DFT results

## monoclinic LiGeTaO5 [C2/c]
HSE06 hybrid DFT results
high-frequency dielectric constant: 3.49
index of refraction (n): 1.87
Δn: 0.097
normal-incidence reflectivity from ε_∞: 0.091
optical polarizability: 10.9 Å³ per formula unit

## orthorhombic TlTeF5 [Pnma]
r2SCAN and r2SCAN+rVV10 results
high-frequency dielectric constant: 2.79
lattice contribution to the static dielectric constant: 7.16
index of refraction (n): 1.67
Δn: 0.067
normal-incidence reflectivity from ε_∞: 0.063
optical polarizability: 10.4 Å³ per formula unit

## monoclinic AgMn(SeO4)2 [C2/m]
HSE06 hybrid DFT results
high-frequency dielectric constant: 3.59
index of refraction (n): 1.89
Δn: 0.093
normal-incidence reflectivity from ε_∞: 0.095
optical polarizability: 17.8 Å³ per formula unit

## monoclinic TaSbO5 [C2/c]
r2SCAN meta-GGA results
high-frequency dielectric constant: 4.49
lattice contribution to the static dielectric constant: 17.2
index of refraction (n): 2.12
Δn: 0.177
normal-incidence reflectivity from ε_∞: 0.129
optical polarizability: 10.9 Å³ per formula unit

## Nb2Ir2GaSb [I-42d]
r2SCAN meta-GGA results
high-frequency dielectric constant: 19.8
lattice contribution to the static dielectric constant: 9.59
index of refraction (n): 4.45
Δn: 0.022
normal-incidence reflectivity from ε_∞: 0.401
optical polarizability: 23.4 Å³ per formula unit

## hexagonal Dy3FeGaS7 [P6_3]
r2SCAN and HSE06 results
high-frequency dielectric constant: 6.53
lattice contribution to the static dielectric constant: 9.35
index of refraction (n): 2.56
Δn: 0.046
normal-incidence reflectivity from ε_∞: 0.191
optical polarizability: 37.9 Å³ per formula unit

## BeSnAsP [Cc]
r2SCAN meta-GGA results
high-frequency dielectric constant: 10.6
lattice contribution to the static dielectric constant: 1.90
index of refraction (n): 3.26
Δn: 0.131
normal-incidence reflectivity from ε_∞: 0.282
optical polarizability: 15.3 Å³ per formula unit

## monoclinic InTa(PO4)2 [C2/m]
r2SCAN meta-GGA results
remark: has imaginary modes
high-frequency dielectric constant: 3.29
index of refraction (n): 1.81
Δn: 0.018
normal-incidence reflectivity from ε_∞: 0.084
optical polarizability: 19.6 Å³ per formula unit
highest LO frequency of the IR-active modes: 1275 cm^-1

## rhombohedral NaSr3BiO6 [R-3c]
HSE06 hybrid DFT results
high-frequency dielectric constant: 3.52
index of refraction (n): 1.88
Δn: 0.035
normal-incidence reflectivity from ε_∞: 0.093
optical polarizability: 18.3 Å³ per formula unit

## tetragonal CsBa2SnS4Cl [I4/mcm]
HSE06 hybrid DFT results
high-frequency dielectric constant: 4.18
index of refraction (n): 2.04
Δn: 0.131
normal-incidence reflectivity from ε_∞: 0.118
optical polarizability: 33.1 Å³ per formula unit

## monoclinic Nb2Si2O8(SO4) [Cc]
HSE06 hybrid DFT results
high-frequency dielectric constant: 3.01
index of refraction (n): 1.73
Δn: 0.037
normal-incidence reflectivity from ε_∞: 0.072
optical polarizability: 24.0 Å³ per formula unit

## tetragonal GeMoO4 [I4_1md]
r2SCAN+U and HSE06 results
high-frequency dielectric constant: 6.92
lattice contribution to the static dielectric constant: 10.6
index of refraction (n): 2.63
Δn: 0.219
normal-incidence reflectivity from ε_∞: 0.202
optical polarizability: 9.93 Å³ per formula unit